Simulation summary

PbSnS2 (lead tin sulfide) (P-1), Ga atom occupying a Sn lattice site (Ga_Sn), 1/8 substitution
functional: hybrid DFT (HSE06)
calculated energy gap between occupied and unoccupied states: 0.000 eV

BaCuSi2O6 (I4/mmm), neutral H interstitial, 40-atom cell
functional: r²SCAN50
calculated energy gap between occupied and unoccupied states: 6.021 eV
total spin magnetic moment of the cell: 5 μ_B
largest local spin magnetic moment μ_spin: 0.993 μ_B

open-framework Si (Si24) (Cmcm), F substituting for Si (site 2 of 3), 1 in 36
functional: hybrid DFT (HSE06)
calculated energy gap between occupied and unoccupied states: 0.000 eV

cubic Hf3N4 (I-43d), Pd atom occupying a Hf lattice site (Pd_Hf), 16.7% Pd doping
functional: r²SCAN0
calculated energy gap between occupied and unoccupied states: 1.551 eV

Cu2TlInS4 (copper thallium indium sulfide) (I-4), Cd atom occupying an In lattice site (Cd_In), 1/4 substitution
functional: DFT (r2SCAN)
calculated energy gap between occupied and unoccupied states: 0.000 eV

ordered GaAs0.75Sb0.25 (I-42m), neutral native Sb interstitial (Sb_i), supercell of 32 atoms
functional: hybrid DFT (HSE06)
calculated energy gap between occupied and unoccupied states: 0.000 eV

HgSnS (mercury tin sulfide) (P-1), neutral Hg-on-Sn antisite (Hg_Sn), supercell of 36 atoms
functional: hybrid DFT (HSE06)
calculated energy gap between occupied and unoccupied states: 0.000 eV

C3N (Cmmm), S atom occupying a N lattice site (S_N), 6.25% S doping
functional: HSE06+D3(BJ)
remark: doubtful: the moment doesn't fit the electron count, so bands are partly filled on this k-mesh
calculated energy gap between occupied and unoccupied states: 0.000 eV
total spin magnetic moment of the cell: 0.796 μ_B
largest local spin magnetic moment μ_spin: 0.436 μ_B

CuCd2GaS4 (Cm), Ge substituting for Ga, 1 in 4
functional: hybrid DFT (HSE06)
remark: doubtful: a missing or small moment may come from starting with too little spin, or none
calculated energy gap between occupied and unoccupied states: 0.000 eV
total spin magnetic moment of the cell: 0.000 μ_B
largest local spin magnetic moment μ_spin: 0.000 μ_B

Sr2Bi2O5 (strontium bismuth oxide) (P2_1/m), Mg atom occupying a Bi lattice site (Mg_Bi) (site 1 of 2), 1/8 substitution
functional: DD-RSH-CAM
calculated energy gap between occupied and unoccupied states: 2.183 eV
total spin magnetic moment of the cell: 1 μ_B
largest local spin magnetic moment μ_spin: 0.509 μ_B

In2AlPSb2 (P3m1), neutral In monovacancy (V_In) (site 2 of 4), supercell of 48 atoms
functional: rev-vdW-DF2
calculated energy gap between occupied and unoccupied states: 0.000 eV

ordered In0.25Ga0.25Al0.5N (Amm2), neutral In monovacancy (V_In), supercell of 32 atoms
functional: hybrid DFT (HSE06)
calculated energy gap between occupied and unoccupied states: 0.805 eV
total spin magnetic moment of the cell: 3 μ_B
largest local spin magnetic moment μ_spin: 0.552 μ_B

BeCu2SiTe4 (I-42m)
functional: vdW-DF3-opt1
calculated energy gap between occupied and unoccupied states: 0.061 eV

ordered W0.25Mo0.75Se1.5Te0.5 (P-6m2), neutral Xe interstitial (Xe_i), supercell of 36 atoms
functional: r²SCAN+rVV10
calculated energy gap between occupied and unoccupied states: 0.179 eV

ordered Sn0.125Ge0.4375Si0.4375 (Pm), As atom occupying a Sn lattice site (As_Sn) (next to 3 Ge and 1 Si), 1/4 substitution
functional: GFN1-xTB (tight binding)
calculated energy gap between occupied and unoccupied states: 0.000 eV

stannite-type Cu2ZnSnSe4, W atom occupying a Cu lattice site (W_Cu), 1/8 substitution
functional: hybrid DFT (HSE06)
calculated energy gap between occupied and unoccupied states: 0.000 eV

1T-TiS2 (P-3m1)
functional: BEEF-vdW
calculated energy gap between occupied and unoccupied states: 0.082 eV

AgInSe2O8 (C2/m), N substituting for O (site 2 of 3), 1 in 32
functional: DFT (r2SCAN)
calculated energy gap between occupied and unoccupied states: 0.479 eV

BaSi2-type SrGe2, neutral Ge monovacancy (V_Ge) (site 2 of 3), supercell of 24 atoms
functional: r²SCAN+D3(BJ)-ATM
calculated energy gap between occupied and unoccupied states: 0.102 eV

TiSe2 (titanium selenide), P atom occupying a Se lattice site (P_Se) in a sheet, 1/24 substitution
functional: BEEF-vdW
calculated energy gap between occupied and unoccupied states: 0.000 eV

Ga6P4AsSb (Pm), neutral P-on-Ga antisite (P_Ga) (site 1 of 6), supercell of 24 atoms
functional: PBEsol+D3(BJ)
calculated energy gap between occupied and unoccupied states: 0.000 eV

In7NP6 (Cm), S atom occupying a P lattice site (S_P) (site 3 of 3), 1/12 substitution
functional: TM
calculated energy gap between occupied and unoccupied states: 0.000 eV

InSiTe3 (P-31m), Sn substituting for Te, 1 in 18
functional: DFT (LDA)
calculated energy gap between occupied and unoccupied states: 0.000 eV

ordered InP0.375As0.625 (R3m), neutral P-on-In antisite (P_In) (site 2 of 8), supercell of 48 atoms
functional: hybrid DFT (HSE06)
calculated energy gap between occupied and unoccupied states: 0.000 eV

ordered Rb0.5K0.5SnBi (P3m1), neutral native K interstitial (K_i), supercell of 24 atoms
functional: hybrid DFT (HSE06)
calculated energy gap between occupied and unoccupied states: 0.000 eV

rock-salt GaN (Fm-3m), Cd atom occupying a Ga lattice site (Cd_Ga), 1/27 substitution
functional: DD-RSH-CAM
calculated energy gap between occupied and unoccupied states: 0.000 eV

ordered Si0.5Sn0.5 (Cm), Sb atom occupying a Sn lattice site (Sb_Sn) (site 5 of 5), 1/15 substitution
functional: DFT (PBEsol)
calculated energy gap between occupied and unoccupied states: 0.000 eV

ordered AlTa0.5Nb0.5O4 (Cm), Si atom occupying an Al lattice site (Si_Al) (site 1 of 2), 1/8 substitution
functional: DFT (r2SCAN)
calculated energy gap between occupied and unoccupied states: 0.000 eV

In2NAs (P1), neutral N monovacancy (V_N) (site 3 of 3), supercell of 24 atoms
functional: vdW-DF2
calculated energy gap between occupied and unoccupied states: 0.000 eV

Hf5S4Se4Te2 (Cm), Bi substituting for Se (site 3 of 4), 1 in 8
functional: HSE06+D3(BJ)
calculated energy gap between occupied and unoccupied states: 0.000 eV

Ga4VO8 (gallium vanadium oxide) (C2/m), Co atom occupying a Ga lattice site (Co_Ga) (4-fold site), 1/8 substitution
functional: hybrid DFT (HSE06)
calculated energy gap between occupied and unoccupied states: 1.925 eV
total spin magnetic moment of the cell: 4 μ_B
largest local spin magnetic moment μ_spin: 2.530 μ_B

wadsleyite (Mg2SiO4) (Imma), Nb atom occupying a Si lattice site (Nb_Si), 1/4 substitution
functional: CAM-B3LYP
calculated energy gap between occupied and unoccupied states: 5.552 eV
total spin magnetic moment of the cell: 1 μ_B
largest local spin magnetic moment μ_spin: 0.732 μ_B